First-principles data

methyl-terminated amorphous SiO₂ with residual OH (2.8 Si-CH₃ and 1.4 OH per nm²), a model of SiOCH, reaction Si(nBu)(OH)3 → C4H11O3Si* + H* (by O-H scission, opening one of the surface's Si-O bonds; Si(nBu)(OH)3 = butyltrihydroxysilane), A = 1.45 nm², P = 10 Pa by transition-state theory on r²SCAN+rVV10 (remark: this method missed its lab check on sticking probabilities; one patch of a glass that a learned potential made; the slab may have a lower form) => Arrhenius activation energy of the reaction from the adsorbed state (250 °C) 0.76 eV, log10 of the prefactor of the reaction from the adsorbed state in s⁻¹ (250 °C) 12.5, log10 of the rate constant of the reaction from the adsorbed state in s⁻¹ (250 °C) 5.1, log10 of the reverse rate constant in s⁻¹ (250 °C) 1.1, log10 of the forward rate per site in s⁻¹, ignoring the reverse reaction (250 °C) -0.7
InGaZnO4 in P2/m, Fe migration by the interstitial mechanism, with its cations ordered, path: the lowest for long-range travel along one line, charge +2 by r2SCAN meta-GGA (remark: a rival form or path lies close; the supercell may bias an open shell's anisotropy; a doubtful electronic state; it may have changed its form; not checked against measurements) => migration barrier at +2% biaxial strain in the (001) plane 0.514 eV
H-terminated Si(100)-(2×1) (one H per dimer atom), etch step (*Si)2(*SiH)SnH + HCl(g) → (*Si)2SnHCl + *SiH2 (HCl breaking the Sn-Si dimer bond; Sn in place of the reacting Si atom), in-plane cell area of 1.18 nm² by r²SCAN+rVV10 (remark: its k-points omit Γ, so the gap may be too wide) => highest occupied level of the slab (before the step, relative to vacuum) -5.16 eV, lowest unoccupied level of the slab (before the step, relative to vacuum) -3.50 eV
Ru(0001) + 4.0 Cl nm⁻² (terrace), etch step *RuCl2 + *Cl → RuCl3(g) (the Ru is an adatom, and takes Cl from the terrace), cell area 1.01 nm² by rev-vdW-DF2//r²SCAN+rVV10 (remark: not checked against measurements; a structure isn't fully relaxed) => reaction energy (to the adsorbed product in its lowest form found) 1.02 eV
monoclinic hafnia in No. 14, W substitutional on Hf, charge -1, spin 3/2, about C1 symmetry, nucleus: W with 7 O at 2.03 to 2.72 Å, part of the defect and with the most spin by DD-PBE0 on HSE06 geometries (remark: transition-metal guests' couplings missed their lab check; much of the isotropic part may be the PAW potential's error; the PAW potential made test molecules' isotropic parts too large; the orbital term is left out, and may be large; the isotropic part lacks core polarization) => isotropic ¹⁸³W hyperfine coupling a -185 MHz